Computed values

| Compound | Space group | System | Theory | Remark | Result |
|---|---|---|---|---|---|
| Pbcn HfO2 (010) slab in vacuum (8 cation layers) | - | clean slab, indexed to a 4.9 × 5.7 × 5.2 Å bulk cell | r2SCAN+rVV10 | not checked against measurements; the k-mesh can miss a band edge | average ionization potential of the two surfaces 7.30 eV; Eea averaged over the two sides 2.64 eV; calculated VBM–CBM gap (counting any surface states) 4.66 eV |
| Mo(110), with half a layer of O in threefold hollows (2×1) | - | reaction SiMe3(NMe2) → SiMe3* + NMe2* (dissociative adsorption), 1.12 nm² cell | rev-vdW-DF2//r2SCAN+rVV10 | r2SCAN+rVV10 missed its lab check on barriers | Ea (relative to the adsorbed state) 0.53 eV; transition state energy with respect to the isolated reactants -0.15 eV; backward reaction barrier 1.30 eV; overall kinetic barrier (largest cumulative energy climb between any state and a later one) 0.53 eV |
| amorphous 2:1:1 indium-gallium-zinc oxide | - | O atom (neighbours In at 2.17 Å (which has 5 O), In at 2.22 Å (6 O), In at 2.27 Å (6 O), In at 2.28 Å (6 O); 4.55 Å from the defect) at an O vacancy holding one H (charge 0; as H on metal; the missing O was bonded to 1 In, 1 Ga and 1 Zn; nearest metals Zn at 2.0 Å, Ga at 2.2 Å, In at 2.2 Å, Ga at 3.0 Å and Zn at 3.5 Å) | HSE06 on r2SCAN geometries | a learned potential made the glass; the structure isn't a minimum in HSE06; it may ionize in a larger cell; this form is never the stable one in HSE06 | site-projected s spin magnetisation (PAW sphere) 0.004 electrons; p contribution to the atom's net spin in its projector augmented-wave (PAW) sphere 0.029 electrons |
| tetragonal (P42/nmc) HfO2 with Ce on 6.25% of the cation sites | - | clamped to the polar phase's (111) plane at -2% biaxial strain, in its own lowest orientation, one quasi-random Hf30Ce2O64 cell | GGA-PBEsol | the same calculation in r2SCAN+rVV10 missed its lab check; the tetragonal cell is distorted, and is tetragonal only on average | total energy difference with respect to the Pca2_1 ferroelectric film 16.6 meV per formula unit |
| gaseous BF3 | - | name: boron trifluoride | ωB97X-D3(BJ) | - | distance from the boron centre to a ligand fluorine atom 1.318 Å; F–B–F angle 120 ° |
| Bi-doped Si3Ge (P-4m2, 1.5×10²¹ cm⁻³, 12.5% of Ge sites substituted) | - | ordered alloy, neutral dopants in a periodic supercell, undoped r2SCAN lattice parameters, without SOC | TASK on r2SCAN geometries | the same calculation in HSE06 missed its lab check; the Fermi level is uncertain; the sampled k-points may miss some valleys | EF − EV 1.174 eV |
| copper | Fm-3m, No. 225 | B_i-H_i defect pair, pair at 4.37 Å in a cell of 108 lattice sites, no bridging host atoms, 6 Cu in the first shell of B, 6 in that of H | r²SCAN | - | relaxation volume change ΔV_rel on pairing 0.2 Å³; greatest distance moved by a host atom 0.16 Å; Bader charge on B -0.25 e; minimum B-Cu distance 1.94 Å; Bader charge on H -0.28 e; minimum H-Cu distance 1.82 Å |
| the gas-phase reaction Zr(NMe2)4 + NH3 → Zr(NH2)(NMe2)3 + HNMe2 | - | - | transition-state theory on ωB97M(2)//PBE0-D3(BJ) | not checked against measurements; the barrier from the reactants' complex may be much higher | base-10 logarithm of the per-molecule reaction rate in s⁻¹ at 200 °C and p(co-reactant) = 100 Pa 0.1; base-10 logarithm of the per-molecule reaction rate in s⁻¹ at 300 °C and p(co-reactant) = 100 Pa 0.4; base-10 logarithm of the per-molecule reaction rate in s⁻¹ at 400 °C and p(co-reactant) = 100 Pa 0.7 |
| aqueous cleavage of the Si-O bond of SiF2-O in the ring SiF2O(SiH2O) (a cluster model of strained SiO2) by water | - | extra explicit H2O: 3, medium: pure water, mechanism: associative | ωB97M-V/SMD//B3LYP-D4 | this method missed its lab check; rough, as its top isn't a saddle | gas-phase electronic contribution to the activation free energy at 25 °C -12.0 kJ/mol; ΔΔG‡_solv (continuum model, 25 °C) -4.4 kJ/mol; ZPE correction to the activation free energy at 25 °C 4.6 kJ/mol; ΔH_therm contribution to ΔG‡(25 °C) 4.2 kJ/mol; entropic barrier −TΔS‡ at 25 °C 33.3 kJ/mol |
| reaction MoF5(SH)(g) + e⁻ → MoF5⁻(g) + SH⁺(g) + e⁻ | - | - | ωB97M-V//ωB97X-D3(BJ) | not checked against measurements; far from the other functionals | thermodynamic energy threshold E_thr at 0 K 8.07 eV |
| gas-phase dissociative ionization e⁻ + SnCl2(OEt) → SnCl(OEt) + Cl⁺ + 2 e⁻ | - | - | ωB97M-V//ωB97X-D3(BJ) | not checked against measurements | thermodynamic energy threshold E_thr at 0 K 14.79 eV |
| m-zirconia | - | C atom occupying an O lattice site, charge -1, spin 1/2, on the O site with 4 Zr at a mean 2.21 Å, about C1 symmetry, nucleus: Zr with 6 O at 2.10 to 2.25 Å and 1 C at 2.24 Å, 2.24 Å from the atom with the most spin | r2SCAN on HSE06 geometries | this charge is never the stable one; the isotropic part lacks core polarization; in a test radical the isotropic part was over 25% off the all-electron value | ⁹¹Zr dipolar hyperfine term T (A∥ = a_iso + 2T) 0.63 MHz |
| initially bare β-Si3N4(10-10), after replacing 3.0 N per nm² by 3 F each | - | reaction N(surface) + 3 HF(g) → 3 F(surface) + NH3(g), 1.32 nm² cell | rev-vdW-DF2//r2SCAN+rVV10 | not checked against measurements; a rebuilt layer, which a real surface needn't reach | average reaction energy from zero to this coverage -6.01 eV; average ΔE of reaction over the coverage range from 2.3 per nm² to the present coverage -3.14 eV |
| CH3OH adsorbed on the Si-terminated TaSi2(10-12) surface | - | - | detailed balance with unit sticking on optB88-vdW//rev-vdW-DF2 | the same calculation in rev-vdW-DF2 missed its lab check on binding energies | log10 of the rate constant for desorption in s⁻¹ at 200 °C 10.5; log10 of the rate constant for desorption in s⁻¹ at 300 °C 11.5; log10 of the rate constant for desorption in s⁻¹ at 400 °C 12.1 |
| the gas-phase reaction Ge(nBu)Cl3 → GeCl3 + nBu | - | - | a collision-limit estimate on ωB97M-V//PBE0-D3(BJ) | not checked against measurements | log10 of an upper bound on the high-pressure rate constant in s⁻¹ at 200 °C -15.0; log10 of an upper bound on the high-pressure rate constant in s⁻¹ at 300 °C -8.8; log10 of an upper bound on the high-pressure rate constant in s⁻¹ at 400 °C -4.4 |
| Ga–O bond cleavage in Ga(OH)2(H2O)-OGa(OH)2(H2O) (Ga2O3 cluster model) by HF2⁻ and NH4⁺ in aqueous solution | - | route starting with metal binding of the new group, in 1 M pre-associated etchant with 3 extra explicit solvent waters | LC-ωPBE-D3(BJ)/SMD//B3LYP-D4 | this method missed its lab check; includes the metal's uptake of water; the metal may hold too few waters; forms with a further bridge, which can be much lower, were left out | ΔGRC relative to isolated reactants (T = 25 °C) -10.6 kJ/mol; ΔG_TS1 relative to the sum of the isolated reactants (Ga–F bond making, T = 25 °C) 14.6 kJ/mol; Gibbs free energy of the first intermediate (bond intact, new non-water ligand on the metal) relative to the separated reactants at 25 °C -14.2 kJ/mol; ΔG(separated reactants → transition state 2) for forming the Ga–F bond at 25 °C 4.6 kJ/mol; ΔG(separated reactants → Int2) at 25 °C, with the bond still intact and a new ligand other than water on the metal -34.3 kJ/mol; ΔG‡ for Ga-O bond cleavage via TS3 measured from the separated reactants at 25 °C -8.2 kJ/mol |